First-principles data

Within DFT-PBEsol, a 2D sheet of ZrSe2 is found to have an ionization potential of 5.53 eV.
Within revPBE, tetragonal CrN (I4/mmm) (remark: doubtful) is found to have a density of states within about 0.4 eV of the Fermi level of 0.362 states/eV per atom.
tetragonal WTa3 (P4/mmm) was studied in DFT-PBEsol, where its density equals 17.70 g/cm³, its mean distance to the nearest neighbour equals 2.808 Å, its lattice constant a equals 4.588 Å, its lattice constant c equals 3.240 Å and its mean distance from the Ta site to its 8 nearest neighbours equals 2.808 Å.
tetragonal ordered Hf0.5Zr0.5O2 (P-4m2) was studied in DFT-PBE (remark: doubtful: it includes the strain energy of another functional's geometry), where its formation energy equals -3.46 eV/atom.